{"formula": "Sr2Cu4AlSi", "sg": "P-3m1", "xc": "r2SCAN", "magnitude of the Al quadrupole coupling constant [MHz]": 14.4, "maximum aluminum nuclear quadrupole resonance (NQR) frequency [MHz]": 4.32, "main component Vzz of the EFG tensor at Si [×10²¹ V/m²]": 1.47, "Si quadrupolar asymmetry parameter ηQ": 0.00}